At the PBEsol level, TaNb2P3 (Cm) (-3% uniaxial strain along [010]) shows an energy relative to the unstrained cell of 12.52 meV/atom and a uniaxial stress, positive in tension of -8.265 GPa.